Calculated properties

RPBE//rev-vdW-DF2 predicts that decomposition of adsorbed SiH(CH3)3 to adsorbed SiH(CH3)2 and adsorbed CH3 on Ru(0001) with 5.9 preadsorbed Cl atoms per nm² (slab area 1.02 × 10⁻¹⁴ cm² per cell) (remark: the barrier may be too high, as the path starts above the reactants' lowest state; any barrier to entering the layer is left out; only an estimate, as no saddle converged) has an energy of the transition state relative to the gas-phase reactant of 1.68 eV.
optB88-vdW//rev-vdW-DF2 gives the dissociation Al(CH3)2Cl* → Al(CH3)2* + Cl* on the mixed Al/Ni-terminated NiAl(110) surface precovered with 2.4 dmap per nm² (1.64 nm² cell, dmap: 1-dimethylamino-2-propoxide) (remark: the same calculation in rev-vdW-DF2 missed its lab check on clean surfaces' barriers; the layer has a lower arrangement that the search missed; any barrier to entering the layer is left out) an energy of the transition state relative to the gas-phase reactant of -0.51 eV.
RPBE//rev-vdW-DF2 predicts that the reaction N2H4* → 2 NH2* on Rh(111) precovered with 2.5 Me-amd per nm² (1.57 nm² cell, Me-amd: N,N'-dimethylacetamidinate) (remark: any barrier to entering the layer is left out) has an energy of the transition state relative to the gas-phase reactant of 0.66 eV.
r2SCAN+rVV10//rev-vdW-DF2 gives the reaction MoH2(EtCp)2* → MoH2(cyclo[C(CHCH3)CHCHCHCH])(EtCp)* + H* on Mo(110) precovered with 9.1 H per nm² (slab area 1.75 × 10⁻¹⁴ cm² per cell) (remark: the same calculation in rev-vdW-DF2 missed its lab check on clean surfaces' barriers) an energy of the transition state relative to the gas-phase reactant of -4.21 eV and an energy of the transition state less that on the clean surface, both relative to the gas of 0.71 eV.